{"formula": "adsorbate-free Si0.25Ge0.75(001)-2×1", "case": "band of the Si-H stretch of SiH bonded to two Ge and Si (one mode per cell) at the reacting site after the step AsH3(g) → AsH2* + H* (at the two atoms of one dimer (bare Si and bare Si)), lateral cell size 2.5 nm²", "xc": "r²SCAN+rVV10", "remark": "the product may have lower forms", "bond length averaged over the stretching bonds [angstrom]": 1.492, "axial component of the bond's Cartesian interatomic force constant [eV/Å²]": 16.3}
{"formula": "BiSbTe3", "sg": "P2/m", "case": "substitutional Si impurity at the Te site, ordered alloy, 2n, first shell of 1 Sb plus 2 Bi averaging 3.04 Å, elemental-reservoir limit with zero chemical potential offsets", "xc": "r²SCAN+rVV10 with HSE06 band edges", "remark": "an unsure finite-size correction; not checked against measurements", "formation energy for EF in the middle of the band gap [eV]": 1.99, "lowest-formation-energy charge state at midgap [e]": -2}
{"formula": "wurtzite GaN co-doped with Li (4.17% of cation sites) and Hf (8.33% of cation sites)", "case": "cell relaxed to zero stress, single Ga42Hf4Li2N48 SQS, all units switched together via the layered hexagonal phase", "xc": "r²SCAN+rVV10", "remark": "not checked against measurements", "transition-state energy for polarization switching, relative to the initial polar state [meV per formula unit]": 367.4, "energy offset of the reversed-polarization state from the starting state, without dopant migration [meV per formula unit]": -0.2, "Ps along c (ΔP/2) [μC/cm²]": 129.6}
{"formula": "ZnGaInO4", "sg": "P2/m", "case": "O self-interstitial paired with a substitutional Al impurity at the Zn site, cation-ordered structure, total magnetic moment 1 μB for q = 0 and 0 μB for q = -1", "xc": "DD-r²SCAN", "remark": "one charge is never the lowest (negative U); such values missed their lab check", "vertical photoionization energy for electron emission from charge state -1 [eV]": 3.12, "vertical optical emission energy, defect to valence band, charge -1 before capture [eV]": 0.97}
{"formula": "the aqueous oxidation of the Si-Si bond of SiH2(SiH3)-SiH3 (a cluster model of silicon) by H2O2", "case": "no further explicit waters, etchant at 1 mol/L, one-step oxidation", "xc": "r²SCAN-D4/SMD//B3LYP-D4", "remark": "this method missed its lab check; the change with temperature is unreliable; another saddle is lower in this method", "common logarithm of the transition-state theory (TST) rate per bond per second in 1 molar etchant at 80 °C": -11.2}
{"formula": "substitutional Nb impurity at a lattice site 1.2 Å beneath the (110) surface of Rh", "xc": "rev-vdW-DF2", "remark": "this method missed its lab check on pure metals", "E_sub (Nb replacing Rh, solid Nb and Rh as references) [eV]": -2.15, "segregation energy E_seg with respect to the same type of site at a depth of 5.2 Å (negative if this site is favoured) [eV]": -0.26}
{"formula": "ZrHfO4", "sg": "Pc", "case": "substitutional S impurity at the O site, O position, neighbour shell 2 Hf + 1 Zr averaging 2.11 Å, spin moment 0 μB at q = +4, 1 μB at q = +3, metastable at q = +4", "xc": "DD-r²SCAN", "remark": "it has rearranged away from the named sites; one charge is never the lowest (negative U)", "configuration-coordinate difference ΔQ between the q = +4 and q = +3 equilibrium geometries [amu^½ Å]": 3.68, "largest atom displacement on changing charge state, +4/+3 [angstrom]": 0.27}
{"formula": "sphalerite (ZnS)", "case": "substitutional W impurity at the Zn site", "xc": "r²SCAN with HSE06 band edges", "remark": "spin-orbit coupling matters here, and is left out; less sure for a partly filled d or f shell; a charge may not be stable; an unsure finite-size correction; the host's gap may be too narrow", "E(3+/2+) - E_VBM [eV]": 0.01, "E_CBM - E(3+/2+) [eV]": 3.36}
{"formula": "the aqueous oxidation of the Si-Si bond of SiH2(SiH3)-SiH3 (a cluster model of silicon) by HO2⁻", "case": "2 further explicit waters, etchant at 1 mol/L, multistep oxidation", "xc": "r²SCAN-D4/SMD//B3LYP-D4", "remark": "this method missed its lab check; the vibrations don't confirm a saddle", "ΔG_TS1 relative to the sum of the isolated reactants (Si–O bond making, T = 25 °C) [kJ mol⁻¹]": 32.4}
{"formula": "α-AlF3", "sg": "R-3c", "case": "Ar at an interstitial site", "xc": "HSE06", "remark": "a lower state may be missing; the carriers may be the host's own; a charge may not be stable; the host's gap may be too narrow; this method missed its lab check", "E(1+/0) - E_VBM [eV]": 1.16, "E_CBM - E(1+/0) [eV]": 9.39}
{"formula": "amorphous Ga-Zn-O with Ga:Zn = 1:2", "case": "Zn atom (bonded to 4 O; 3.54 Å from the defect) at an O vacancy (charge +2; the missing O was bonded to 1 Ga and 2 Zn; nearest metals Zn at 1.7 Å, Ga at 2.6 Å, Zn at 3.1 Å, Zn at 3.2 Å and Ga at 3.3 Å)", "xc": "r2SCAN", "remark": "such values missed their lab check; a learned potential made the glass", "C_Q(⁶⁷Zn) [MHz]": 14.0, "electric field gradient asymmetry parameter": 0.12}
{"formula": "hydroxylated (0001) surface of hexagonal La2O3 with 10.0 OH groups per nm²", "case": "surface O atom (bonded to 3 La, and to In of the adsorbate; 0.8 Å below the adsorbate-free surface's top heavy atom) beside the adsorbed product of the step O-H* + InMe3 → O-InMe2* + CH4, adsorption density 0.83 nm⁻²", "xc": "r²SCAN ΔSCF on r²SCAN+rVV10 geometries", "remark": "its lab check passed, but had no case like this; one of several forms of this termination; the surface is metastable, as it has a lower form; the substrate's O line converged slowly; the product may have lower forms; a little less sure, as it converged slowly", "O 1s chemical shift referenced to the substrate's own O 1s line [eV]": 0.56, "O 1s final-state shift vs. the substrate line [eV]": 0.20}
{"formula": "α-cristobalite SiO2(101) with 4.9 single silanols per nm²", "case": "band of the symmetric C-H stretch of CH3 bonded to Si (3 modes per cell) at the reacting site before the step O-SiMe3* + SiCl4 → O-SiCl3* + SiMe3Cl (earlier: SiMe3(NMe2) binds at O-H and loses NMe2 as HNMe2), 1.6 nm² cell", "xc": "r²SCAN+rVV10", "bond length averaged over the stretching bonds [angstrom]": 1.095, "axial component of the bond's Cartesian interatomic force constant [eV/Å²]": 30.0}
{"formula": "interstitial O in amorphous In-Ga oxide (In:Ga = 1:1)", "case": "charge -1, with O bonded to Ga at 1.89 Å, Ga at 1.91 Å, In at 2.24 Å", "xc": "r2SCAN", "remark": "a learned potential made the glass", "Bader charge of that O [e]": -1.09}
{"formula": "a free-standing (101) film of 6 cation layers cut from tetragonal (P42/nmc) ZrO2", "case": "indexed on a 3.6 × 3.6 × 5.2 Å cell, 1×2 cell, bare, doped with 1 Si for Zr per 91 Å² cell, dopants in the outermost cation layer", "xc": "r²SCAN+rVV10", "remark": "not checked against measurements", "mean Δ bond vector, doped vs undoped, in cation layer 1 from the dopant-side face [angstrom]": 0.29, "mean Δ bond vector, doped vs undoped, in cation layer 2 from the dopant-side face [angstrom]": 0.12, "mean Δ bond vector, doped vs undoped, in cation layer 3 from the dopant-side face [angstrom]": 0.04, "mean Δ bond vector, doped vs undoped, in cation layer 4 from the dopant-side face [angstrom]": 0.01, "mean Δ bond vector, doped vs undoped, in cation layer 5 from the dopant-side face [angstrom]": 0.01, "mean Δ bond vector, doped vs undoped, in cation layer 6 from the dopant-side face [angstrom]": 0.01}
{"formula": "rutile SnO2", "sg": "P42/mnm", "case": "Zn on Sn's site next to Zn on Sn's site, charge -3, spin 1/2, about Cs symmetry, nucleus: Zn with 6 O at 2.05 to 2.21 Å, part of the defect, 2.21 Å from the atom with the most spin", "xc": "HSE06", "CQ(⁶⁷Zn) [MHz]": 8.66, "asymmetry parameter η": 0.40, "∫(ρ↑ − ρ↓) dV over the atom's Voronoi cell [electrons]": -0.003, "s contribution to the site's PAW-sphere spin magnetisation [electrons]": -0.002, "p-projected spin magnetization within the atom's PAW sphere [electrons]": -0.003, "d-orbital spin population in the atom's PAW sphere [electrons]": 0.002}